DFT results

interstitial H near the interface of amorphous Al2O3 on β-Ga2O3(-201), site in a-Al<sub>2</sub>O<sub>3</sub> at 5.3 Å from interface no. 1, bound to 1 O in the +1 state and to 2 Al in the -1 state / HISS (remark: one site in one model; one charge is only metastable; the same calculation in HSE06 missed its lab check) / (+1/0) charge transition level above the VBM of β-Ga<sub>2</sub>O<sub>3</sub>: 7.28 eV